First-principles data

hexafluoroacetylacetone (enol) adsorbed on α-quartz SiO2(0001) with 9.7 geminal silanols per nm², undissociated, 0.70 molecules/nm²; r2SCAN+rVV10; shortest hydrogen bond (O-H···O, from the surface's H to the acceptor): 1.74 Å; largest change in C-O bond length on adsorption: 0.015 Å; largest change in C-C bond length on adsorption: -0.015 Å; largest change in C-F bond length on adsorption: 0.012 Å
Pt(acac)2 on α-Al₂O₃(0001) bearing 15.3 nm⁻² bridging OH, undissociated, 0.73 molecules/nm²; r2SCAN+rVV10; shortest hydrogen bond (O-H···O, from the surface's H to the acceptor): 2.21 Å; largest change in Pt-O bond length on adsorption: 0.013 Å